compound, symmetry, system, theory, remark, result
NbRu2Fe, P4/mmm, "(110) surface, 6.6 Å film", PBEsol+DMFT, -, computed band gap 0.00 eV
SnSTe, "R3m, #160", "point defect Ga_Sn (3-fold site), 1 in 8", HSE, doubtful: it includes the strain energy of another functional's geometry, substitution energy 0.05 eV
La8PdSn2, -, "(001) thin film, about 13 Å thick (on the ordered crystal's own axes), with Sc for the outermost La", GGA-PBEsol, -, mean distance to the nearest neighbour 3.029 Å; height between the outermost atoms 11.14 Å; distance from a replaced site to the nearest atom of the rest of the film 2.523 Å
beta-BiF3 (100) surface, -, 13.0 Å film, AM05, -, electron affinity 2.78 eV
Sc2InN (001) surface, "Cmcm, #63", 4.5 Å film, r2SCAN+D3(BJ)-ATM, -, work function 3.21 eV
Ti5Si3, "P6_3/mcm, #193", "point defect Co_Si, 1 in 12", HSE, -, density of states within about 0.4 eV of the Fermi level 0.489 states/eV per atom
Ag3Cu, -, "(0001) thin film, about 9 Å thick, with Zn for the outermost Ag", r²SCAN, doubtful, work function 4.53 eV
Ba3W2O9, "R-3c, #167", "point defect Mg_W, 1 in 4", AM05, doubtful: it includes the strain energy of another functional's geometry, substitution energy 9.22 eV
TiSiO4, "P6_3mc, #186", -, r2SCAN+rVV10, -, formation energy -3.12 eV per atom
KZn2BO3Br2, "R32, #155", "point defect Cd_Zn, 1 in 14", PET-OMat-S (machine-learned potential), -, substitution energy 0.76 eV
Nb3Ru4Ga, R-3m, -, PET-MAD-S 1.6 (machine-learned potential), -, formation energy -0.41 eV per atom
CaZrP2, "R-3m, #166", "point defect Sc_Zr, 1 in 7", rev-vdW-DF2, doubtful: it includes the strain energy of another functional's geometry, substitution energy 0.27 eV
Sr2Ca4La, P3m1, "(11-20) surface, 7.8 Å film", GGA-PBEsol, -, work function 2.67 eV
W6Ni7, "R-3m, #166", -, GGA-PBEsol, -, volume 12.6 Å³ per atom
In3GaAl2N3AsP2, "P1, #1", -, PET-OMat-S (machine-learned potential), -, shear modulus (Hill average) 36.45 GPa; Young's modulus (Hill average) 95.65 GPa; highest zone-centre vibration of the computed cell 490.8 cm⁻¹; energy of mixing from Ga4Al2N3AsP2 and In4Al2N3AsP2 in the R3 structure -18.43 meV/atom; Poisson's ratio (Hill average) 0.312; Vickers hardness (empirical estimate) 5.504 GPa
Heusler NbNi2Sn, -, "point defect In_Sn, 1 in 8", GGA-PBEsol, doubtful, substitution energy -0.05 eV